Crystal & Space group & Method & Remark & Formation energy per atom [eV per atom] \\
\hline
MnGe$_{4}$Te$_{5}$ & I4, tetragonal & DFT-PBEsol & not the ground state & -0.1 \\